Simulation summary

[PBEsol] CN5Nb3Ti3 (space group P3m1): volume per atom = 10.0 Å³ per atom
[r²SCAN] Al4Ge2NiSc2 (space group I4/mmm): formation energy from the elements = -0.63 eV/atom
[rVV10] C56H62Sn2 (space group P-1): calculated density = 1.445 g cm⁻³, average distance from each atom to its closest neighbor = 1.155 Å, unit cell dimension a = 8.381 Å, lattice constant b = 11.24 Å, c-axis lattice parameter = 12.28 Å, average Sn-site bond length (4 nearest neighbors) = 2.189 Å
[HSE06+D3] C18H10Cl2O2Se2 (space group P-1), at 4 GPa (remark: doubtful): electron effective mass m* = 4.30 m₀